{"formula": "NdMgSnSb", "sg": "P4/nmm", "case": "(102) surface plane", "xc": "PET-MAD, on structures that it relaxed and DFT didn't", "remark": "on (102), nearest to Nd and Sn", "MLIP activation barrier E_a for dissociation of adsorbed NH₃ at MLIP-optimized geometries [eV]": 0.78, "E_TS for NH₃ dissociation (relaxed and evaluated with an ML potential) [eV]": -0.47, "dissociative adsorption energy of NH₃ with fragments on neighboring sites, relaxed and evaluated with a machine-learned potential [eV]": -1.76}